When the splitting of surface-bound SiH into adsorbed hydrogen and silicon atoms on Mo(110) is calculated with optB88-vdW//rev-vdW-DF2 (remark: not checked against measurements), the reaction energy (each species adsorbed separately) is -0.34 eV.
When the Va_N defect in hexagonal gallium mononitride (charge +1, atom: Ga with 3 N at 1.93 to 1.94 Å, 1.9 Å from the defect) is calculated with r2SCAN ΔSCF (remark: such values missed their lab check, which had only other elements), the core-level Ga 2p binding-energy shift (relative to the perfect crystal) is 0.62 eV, the initial-state part of the Ga 2p shift (relative to the perfect crystal) is 0.98 eV and the final-state (screening) part of the Ga 2p shift (relative to the perfect crystal) is -0.36 eV.
We ran PBEsol on SrCuP in P63/mmc (at the r2SCAN equilibrium geometry) (remark: it has a gap, or nearly one, in some functional, so may be no metal) and found that its ballistic conductance per area (across the (0001) plane) is 0.0352 ×10¹⁵ S/m², its ballistic conductance per area (across the (10-10) plane) is 0.0768 ×10¹⁵ S/m², its ballistic conductance per area (across the (11-20) plane) is 0.0768 ×10¹⁵ S/m² and its ballistic conductance per area (across the (10-11) plane) is 0.0726 ×10¹⁵ S/m².
We ran rev-vdW-DF2 on BuSH adsorbed on Ru(0001), with a quarter layer of O in hcp hollows (2×2) (coverage 0.99 per nm², intact) and found that its shortest bond from adsorbate S to surface Ru is 2.41 Å.
When the etch step (*O)3Si(OH) + COF2(g) → (*O)3SiF + COF(OH)(g) (COF2 replacing OH) on amorphous SiO2 with an OH coverage of 4.1 nm⁻² (site with one Si atom initially bonded to four O atoms (1.59, 1.61, 1.64, 1.65 Å), 1.45 nm² surface cell) is calculated with transition-state theory on RPBE//r2SCAN+rVV10 (remark: r2SCAN+rVV10 missed its lab check on barriers; one patch of a glass that a learned potential made; one site of one small amorphous model; the surface is metastable, as it has a lower form), the log10 of the rate of crossing the barrier in s⁻¹ (from the gas at 1 Torr, per free site, 25 °C) is -27.7, the log10 of the rate of crossing the barrier in s⁻¹ (from the gas at 1 Torr, per free site, 250 °C) is -15.8 and the log10 of the rate of crossing the barrier in s⁻¹ (from the gas at 1 Torr, per free site, 600 °C) is -9.3.
When an In atom (bonded to 5 O; to 6 O without the defect; 3.62 Å from the defect) at an O vacancy holding one H (charge +1; as H on metal; the missing O was bonded to 4 In; nearest metals In at 2.1 Å, In at 2.2 Å, In at 2.3 Å, Ga at 3.3 Å and In at 3.6 Å) in amorphous ternary oxide containing indium and gallium in a mole ratio of 1 to 2 is calculated with HSE06 on r2SCAN geometries (remark: such values missed their lab check, which had only other elements; a learned potential made the glass), the quadrupole coupling C_Q of ¹¹⁵In is -401 MHz.
We ran scalar-relativistic r2SCAN on an isolated system of one neutral lutetium atom and one neutral hafnium atom (lowest electronic state found, relative to the separated-atom limit) (remark: not checked against measurements) and found that its interaction energy (0.9 Å apart) is 427.1 eV and its interaction energy (1 Å apart) is 252.8 eV.
We ran HSE06 ΔSCF on an O atom (bonded to 2 Si at 1.63 Å with an angle of 135°; 2.9 Å into the amorphous SiO2 from the Si/SiO2 interface at the channel's upper face) in a stack of ZrO2/SiO2 on Si(001) (remark: atoms' shifts narrowly missed their lab check; one small model of the interface) and found that its core-level O 1s binding-energy shift (relative to the mean line inside the amorphous SiO2 on the channel's upper face) is 0.03 eV.
We ran r2SCAN-D4//ωB97X-D3(BJ) on the gas-phase dissociative electron attachment e⁻ + RuCpCl → RuCl⁻ + Cp (remark: not checked against measurements) and found that its thermochemical threshold energy at 0 K is 2.94 eV.
We ran HSE06 on r2SCAN geometries on an O atom (bonded to 3 In; 3.81 Å from the defect) (the higher in coupling of 2 such) at interstitial H (charge -1; as a hydroxyl; nearest metals In at 2.6 Å, In at 2.7 Å, In at 2.8 Å, In at 2.8 Å and In at 3.1 Å) in amorphous form of In2O3 (remark: such values missed their lab check; a learned potential made the glass; it may ionize in a larger cell; metals trap two of the electrons, and in HSE06 such forms are almost never as stable as charge +1; includes a lasting rearrangement of the glass) and found that its quadrupole coupling C_Q of ¹⁷O is 4.93 MHz.
We ran HSE06 on r2SCAN geometries on an O atom (bonded to 4 In; to 3 In without the defect; 3.26 Å from the defect) at an O vacancy holding one H (charge -1; as H on metal; the missing O was bonded to 3 In and 1 Ga; nearest metals Ga at 1.3 Å, In at 1.7 Å, In at 2.6 Å, In at 2.6 Å and In at 3.7 Å) in amorphous ternary oxide containing indium and gallium in a mole ratio of 3 to 1 (remark: such values missed their lab check; a learned potential made the glass; metals trap two of the electrons, and in HSE06 such forms are almost never as stable as charge +1) and found that its quadrupole coupling C_Q of ¹⁷O is -3.07 MHz.
When an O atom (bonded to 1 In and 2 Zn; 3.53 Å from the defect) at interstitial H (charge +1; as a hydroxyl; nearest metals Zn at 2.7 Å, Zn at 2.7 Å, Zn at 2.7 Å, Zn at 3.5 Å and In at 3.8 Å) in low-density amorphous InGaZnO4 (5.24 g/cm³) is calculated with HSE06 on r2SCAN geometries (remark: such values missed their lab check; a learned potential made the glass), the quadrupole coupling C_Q of ¹⁷O is 5.23 MHz.
When the reaction OH* + BuSH → SBu* + H2O (BuSH = butanethiol) on hydroxylated (0001) face of hexagonal La2O3 at an areal OH density of 10.0 nm⁻² (cell footprint 1.20 nm², gas pressure set to 10 Pa) is calculated with transition-state theory on rev-vdW-DF2//r2SCAN+rVV10 (remark: not checked against measurements; an upper limit; the slab has a lower form; the surface has many forms, and lower ones may exist), the Arrhenius activation energy of desorption of the gaseous product (250 °C) is 0.68 eV and the log10 of the rate constant of desorption of the gaseous product in s⁻¹ (250 °C) is 9.8.
When SrCd2 in Imma (r2SCAN structure, axes a < b < c) is calculated with r2SCAN with spin–orbit coupling + Boltzmann transport with a constant mean free path (remark: the same calculation in r2SCAN missed its lab check), the apparent carrier density from the size of the mean Hall coefficient at 295 K is 17.7 ×10²² cm⁻³ and the Hall mobility at 295 K per nm of mean free path is 0.166 cm²/(V s).
We ran r2SCAN-D4//PBE0-D3(BJ) on the gas-phase reaction NHCHCHNH → NHCHCHN + H and found that its reaction enthalpy at 298 K is 362.9 kJ/mol.
We ran r2SCAN with HSE06 band edges on the W_Si defect in zinc-blende GeSi in F-43m (at the chemical-potential limit giving the lowest formation energy, Δμ(W) = -0.93 eV, Δμ(Si) = 0 eV (elemental references)) (remark: not checked against measurements) and found that its formation energy with Fermi level at valence band top (charge 0) is 4.53 eV, its formation energy with Fermi level at valence band top (charge -1) is 5.59 eV and its formation energy with Fermi level in mid gap is 4.53 eV.
We ran HSE06-D3(BJ)//r2SCAN+rVV10 on the reaction Al(CH3)3(g) → Al(CH3)2* + CH3* (dissociative adsorption) at two neighbouring top atoms (bare C and bare C) on otherwise H-covered 4H-SiC(000-1) (0.98 nm² cell) (remark: not checked against measurements; its electronic state is in doubt) and found that its adsorption energy before reaction (negative if bound) is -0.76 eV.
When Al on B's site in h-BN in P63/mmc is calculated with DD-RSH-CAM, the distance from the Al atom to its nearest neighbour, N (charge +1) is 1.74 Å, the displacement of the Al atom from the lattice site (charge +1) is 1.02 Å, the distance from the Al atom to its nearest neighbour, N (charge 0) is 1.74 Å, the displacement of the Al atom from the lattice site (charge 0) is 0.89 Å, the distance from the Al atom to its nearest neighbour, N (charge -2) is 1.82 Å and the displacement of the Al atom from the lattice site (charge -2) is 0.90 Å.
We ran r2SCAN+rVV10 on B2H6 adsorbed on Si(110)-(1×1)-H with monolayer H termination of the top Si atoms (coverage 0.80 × 10¹⁴ cm⁻², molecular state) and found that its net Bader charge on the adsorbate is -0.01 e and its vacuum level shift on adsorption is -0.01 eV.
We ran ωB97M-V//PBE0-D3(BJ) on the gas-phase reaction TaF4(NEt2) → TaHF4 + EtN=CHMe (remark: not checked against measurements) and found that its reaction enthalpy at 298 K is 196.0 kJ/mol, its Gibbs energy of reaction at 298 K and 1 bar is 141 kJ/mol, its Gibbs energy of reaction at 500 K and 1 bar is 101 kJ/mol and its Gibbs energy of reaction at 700 K and 1 bar is 61 kJ/mol.
We ran LDA on r2SCAN geometries on slip by 1/6[11-2] on the (111) plane in zinc monoselenide (ZnSe) in F-43m (glide set, free-hole concentration of 2×10²⁰ cm⁻³) (remark: not checked against measurements) and found that its unstable stacking fault energy (relaxed only along the normal) is 783 mJ/m² and its fault energy after the whole slip (relaxed only along the normal) is 22.7 mJ/m².
We ran ωB97M-V with measured sublimation enthalpies and rev-vdW-DF2's formation energy of the solid on the reaction Mo((CH3)3CN)2(N(CH3)2)2(g) + 4 SiH2I2(g) → MoSi2(s) + 2 CH3C(CH2)CH3(g) + 2 SiI4(g) + 2 CH3NCH2(g) + 6 H2(g) + N2(g) (remark: this method missed its lab check) and found that its reaction enthalpy at 298 K is 0.07 eV.
We ran r2SCAN on vanadium on the Ta site in B-ditantalum pentoxide and found that its distance from the V atom to its nearest neighbour, O (charge -2) is 1.85 Å, its displacement of the V atom from the lattice site (charge -2) is 0.08 Å, its distance from the V atom to its nearest neighbour, O (charge -3) is 1.96 Å and its displacement of the V atom from the lattice site (charge -3) is 0.13 Å.
When gaseous GeH3(NMe2)⁺ (doublet, cation of: (dimethylamino)germane) is calculated with ωB97X-D3(BJ), the zero-point energy is 2.851 eV.
When NaTl-type LiCd in Fd-3m (r2SCAN structure) is calculated with HSE06, the product ρλ of resistivity and mean free path (constant mean free path) is 10.1 ×10⁻¹⁶ Ω m².
When the gas-phase dissociative ionization e⁻ + CoH2F → CoHF + H⁺ + 2 e⁻ is calculated with ωB97M-V//ωB97X-D3(BJ) (remark: not checked against measurements; unsure, as CCSD(T) disagrees; a ground state's spin is unsure; a species has a lower, rearranged form), the thermochemical threshold energy at 0 K is 14.15 eV.
When a full inhibitor layer of p-toluidine (bound by toluidine → C7H8N* + ½ H2) on bare W(110) slab (1.48 nm² slab cell, inhibitor loading 2.0 molecules/nm²) is calculated with r2SCAN+rVV10, the diameter of the widest opening once the most weakly held molecule is removed is 5.7 Å, the fraction of the surface covered by the molecules' van der Waals spheres is 0.89, the diameter of the widest opening is 1.7 Å and the mean height of the molecules' top atoms above the surface is 3.0 Å.
We ran HSE06 (relaxed in HSE06) on an O vacancy in amorphous In-Ga-Zn oxide (In:Ga:Zn = 2:1:2) (mean over samples, Fermi level at the conduction band minimum, against ½O2) (remark: a learned potential made the glass; not checked against measurements) and found that its formation energy at the most stable site (charge +2) is 1.80 eV and its formation energy at the most stable site (charge 0) is 2.30 eV.
When an O atom (neighbours Zn at 1.92 Å (which has 5 O), In at 2.00 Å (5 O), In at 2.06 Å (6 O)) in amorphous oxide with a metal composition of In:Ga:Zn = 4:1:1 (pristine, quenched model 2, 1 eV broadening, energies calibrated against the measured ZnO peak) is calculated with r2SCAN with a full core hole (remark: not checked against measurements; a learned potential made the glass), the peak cross-section of the O K-edge absorption (1st of 3 peaks) is 0.78 Mb, the peak cross-section of the O K-edge absorption (2nd of 3 peaks) is 0.86 Mb and the peak cross-section of the O K-edge absorption (3rd of 3 peaks) is 0.55 Mb.
When a free-standing (100) film of 3 cation layers cut from body-centred tetragonal (P42/mnm) AlN (bare slab, Miller indices for a 5.3 × 5.3 × 3.1 Å cell) is calculated with HSE06 on r2SCAN+rVV10 geometries (remark: this method missed its lab check; the k-mesh can miss a band edge), the ionisation energy (from the bulk band edge, mean of both faces) is 6.56 eV.
We ran ωB97M-V without VV10//ωB97X-D3(BJ) on gaseous B(vinyl)3 (name: trivinylborane) and found that its dipole moment is 0.19 D.
We ran HSE06+D3(BJ)//r2SCAN+rVV10 on a 6-atom Mo cluster on bare rutile TiO2(110) (unreacted with the surface) (remark: the same calculation in r2SCAN+rVV10 missed its lab check; the program warned about an electronic state; depends on the slab's thickness) and found that its energy of the heaped or upright form less the flat-lying form is -1.03 eV.